| Compound | Space group | Case | Method | Result |
|---|---|---|---|---|
| c-BN | - | (110) in-plane biaxial strain of +0.8% | GFN1-xTB (tight binding) | energy relative to the unstrained cell 2.321 meV/atom; mean in-plane stress, positive in tension 7.812 GPa |
| Li2O | Fm-3m, cubic | ε_[001] = +3%, uniaxial | r2SCAN+D4 | energy relative to the unstrained cell 4.723 meV/atom; uniaxial stress, positive in tension 6.345 GPa |
| SnPb2O4 | P1, triclinic | (001) in-plane biaxial strain of +1.5% | rVV10 | energy relative to the unstrained cell 2.114 meV/atom; mean in-plane stress, positive in tension 1.228 GPa |
| Cu4Zn2Si2Se5S3 | P1 | +4.5% shear strain between [001] and [100] | DFT-PBEsol | energy relative to the unstrained cell 3.412 meV/atom; shear stress 1.244 GPa |